orthorhombic In4La (Imma) was studied in r²SCAN, where its theoretical density equals 7.43 g/cc, its E_hull (compound itself excluded from the hull) equals 6 meV/atom, its crystal binding energy relative to isolated atoms equals 3.18 eV per atom and its DOS at EF equals 0.43 per eV per atom.
tetragonal AlCuTe4Zn2 (I-42m) was studied in r²SCAN, where its theoretical density equals 5.43 g/cc, its E_hull (compound itself excluded from the hull) equals 0 meV/atom and its crystal binding energy relative to isolated atoms equals 2.93 eV per atom.
Within r²SCAN, B2AsP (I-42d) is found to have a theoretical density of 4.19 g/cc, an E_hull (compound itself excluded from the hull) of 17 meV/atom and a crystal binding energy relative to isolated atoms of 4.95 eV per atom.
monoclinic Ag3Pd6Te (C2/m) was studied in r²SCAN, where its theoretical density equals 11.16 g/cc, its E_hull (compound itself excluded from the hull) equals 13 meV/atom, its crystal binding energy relative to isolated atoms equals 3.69 eV per atom and its DOS at EF equals 0.40 per eV per atom.
hexagonal Al3LaPd2 (P6/mmm) was studied in r²SCAN, where its theoretical density equals 6.45 g/cc, its E_hull (compound itself excluded from the hull) equals -41 meV/atom, its crystal binding energy relative to isolated atoms equals 4.70 eV per atom and its DOS at EF equals 0.43 per eV per atom.
SrSc4O6 (Cmcm) was studied in r²SCAN, where its theoretical density equals 4.55 g/cc, its E_hull (compound itself excluded from the hull) equals 78 meV/atom, its crystal binding energy relative to isolated atoms equals 6.61 eV per atom and its DOS at EF equals 0.33 per eV per atom.
Within r²SCAN, Fe7Al3 (C2/m) is found to have a theoretical density of 6.38 g/cc, an E_hull (compound itself excluded from the hull) of 35 meV/atom, a crystal binding energy relative to isolated atoms of 4.52 eV per atom and a DOS at EF of 0.41 per eV per atom.
Sr2La2O5 (Cmcm) was studied in r²SCAN, where its theoretical density equals 5.62 g/cc, its E_hull (compound itself excluded from the hull) equals 57 meV/atom and its crystal binding energy relative to isolated atoms equals 6.16 eV per atom.
Within HSE, trigonal DyO6SbSn (P312) is found to have a theoretical density of 7.06 g/cc and an E_hull (compound itself excluded from the hull) of 15 meV/atom.
MgHgCd2Se4 (I-42m) was studied in r²SCAN+rVV10, where its theoretical density equals 5.70 g/cc, its E_hull (compound itself excluded from the hull) equals 18 meV/atom and its crystal binding energy relative to isolated atoms equals 2.78 eV per atom.
GdZnTl (P63/mmc) was studied in r²SCAN, where its theoretical density equals 10.16 g/cc, its E_hull (compound itself excluded from the hull) equals 40 meV/atom, its crystal binding energy relative to isolated atoms equals 2.91 eV per atom and its DOS at EF equals 0.45 per eV per atom.
Within r²SCAN+U, rhombohedral LaCr3(BO3)4 (lanthanum chromium borate) (R32) is found to have a theoretical density of 4.40 g/cc and an E_hull (compound itself excluded from the hull) of 8 meV/atom.
Sm3AlS6 (Cmc21) was studied in r²SCAN, where its theoretical density equals 4.63 g/cc and its E_hull (compound itself excluded from the hull) equals -4 meV/atom.
Within r²SCAN, monoclinic Al3Mg9Sr (C2/m) is found to have a theoretical density of 2.20 g/cc, an E_hull (compound itself excluded from the hull) of 19 meV/atom, a crystal binding energy relative to isolated atoms of 2.22 eV per atom and a DOS at EF of 0.37 per eV per atom.
monoclinic Ge3Ni7 (C2/m) was studied in r²SCAN, where its theoretical density equals 9.22 g/cc, its E_hull (compound itself excluded from the hull) equals 39 meV/atom, its crystal binding energy relative to isolated atoms equals 4.62 eV per atom and its DOS at EF equals 0.49 per eV per atom.
monoclinic AlB2BiO6 (C2) was studied in r²SCAN, where its theoretical density equals 4.35 g/cc, its E_hull (compound itself excluded from the hull) equals 26 meV/atom and its crystal binding energy relative to isolated atoms equals 5.99 eV per atom.
orthorhombic Pr2Tc (Pnma) (spin-unpolarized) was studied in r²SCAN, where its theoretical density equals 7.87 g/cc and its DOS at EF equals 0.701 per eV per atom.
trigonal Ca2In2S5 (P-3m1) was studied in r²SCAN, where its theoretical density equals 3.40 g/cc, its E_hull (compound itself excluded from the hull) equals 29 meV/atom and its crystal binding energy relative to isolated atoms equals 4.13 eV per atom.
Within r²SCAN, Ti4NiSb2 (I4/mcm) is found to have a theoretical density of 6.33 g/cc, an E_hull (compound itself excluded from the hull) of 41 meV/atom, a crystal binding energy relative to isolated atoms of 4.59 eV per atom and a DOS at EF of 0.51 per eV per atom.
tetragonal Al3Co2 (I4/mmm) was studied in r²SCAN, where its theoretical density equals 5.42 g/cc, its E_hull (compound itself excluded from the hull) equals 19 meV/atom, its crystal binding energy relative to isolated atoms equals 4.50 eV per atom and its DOS at EF equals 0.24 per eV per atom.
cubic ordered Hf0.25Ti0.75N (Pm-3m) was studied in r²SCAN, where its theoretical density equals 7.76 g/cc, its E_hull (compound itself excluded from the hull) equals 38 meV/atom, its crystal binding energy relative to isolated atoms equals 6.86 eV per atom and its DOS at EF equals 0.41 per eV per atom.
Within rev-vdW-DF2, orthorhombic Cs2ORb2 (Pbam) is found to have a theoretical density of 2.69 g/cc, an E_hull (compound itself excluded from the hull) of 39 meV/atom and a DOS at EF of 0.51 per eV per atom.
Within r²SCAN, L-FMg2N is found to have a theoretical density of 3.10 g/cc, an E_hull (compound itself excluded from the hull) of 4 meV/atom and a crystal binding energy relative to isolated atoms of 4.29 eV per atom. In the lab, it shows a density of 3.07 g/cm³ (tetragonal, X-ray density, powder X-ray diffraction).
orthorhombic Ce2OsSi3 (Fmmm) was studied in r²SCAN, where its theoretical density equals 7.61 g/cc, its E_hull (compound itself excluded from the hull) equals 61 meV/atom, its crystal binding energy relative to isolated atoms equals 5.73 eV per atom and its DOS at EF equals 0.84 per eV per atom.
Within r²SCAN, orthorhombic HfIr2Si (Cmcm) is found to have a theoretical density of 16.03 g/cc, an E_hull (compound itself excluded from the hull) of 23 meV/atom, a crystal binding energy relative to isolated atoms of 7.32 eV per atom and a DOS at EF of 0.573 per eV per atom.
Within r²SCAN, tetragonal InSc (P4/mmm) is found to have a theoretical density of 5.95 g/cc, an E_hull (compound itself excluded from the hull) of -63 meV/atom, a crystal binding energy relative to isolated atoms of 3.76 eV per atom and a DOS at EF of 0.54 per eV per atom.
Within r²SCAN, orthorhombic Ag4Cd3Li4 (Immm) is found to have a theoretical density of 6.93 g/cc, an E_hull (compound itself excluded from the hull) of 14 meV/atom, a crystal binding energy relative to isolated atoms of 2.09 eV per atom and a DOS at EF of 0.27 per eV per atom.
Within r²SCAN, Zn2SiO5 (Imm2) is found to have a theoretical density of 3.65 g/cc, an E_hull (compound itself excluded from the hull) of 115 meV/atom and a crystal binding energy relative to isolated atoms of 4.60 eV per atom.
Within r²SCAN, tetragonal Al3CuLa (I4mm) is found to have a theoretical density of 4.80 g/cc, an E_hull (compound itself excluded from the hull) of -31 meV/atom, a crystal binding energy relative to isolated atoms of 4.23 eV per atom and a DOS at EF of 0.27 per eV per atom.
Within r²SCAN, BaBe2(BO3)2 (Fddd) is found to have a theoretical density of 3.78 g/cc, an E_hull (compound itself excluded from the hull) of -11 meV/atom and a crystal binding energy relative to isolated atoms of 6.50 eV per atom.
Within r²SCAN, hexagonal Ga6La2Sr (P6/mmm) is found to have a theoretical density of 5.91 g/cc, an E_hull (compound itself excluded from the hull) of -4 meV/atom, a crystal binding energy relative to isolated atoms of 3.72 eV per atom and a DOS at EF of 0.34 per eV per atom.
body-centered cubic molybdenum was studied in r²SCAN, where its theoretical density equals 10.18 g/cc, its E_hull (compound itself excluded from the hull) equals -2 meV/atom, its crystal binding energy relative to isolated atoms equals 5.62 eV per atom and its DOS at EF equals 0.55 per eV per atom. Experiment gives Mo (Im-3m) a density of 10.2 g/cm³ (bcc, 298 K) and a cohesive energy of 157.3 kcal/mol, or 6.821 eV per atom (bcc, enthalpy of atomization).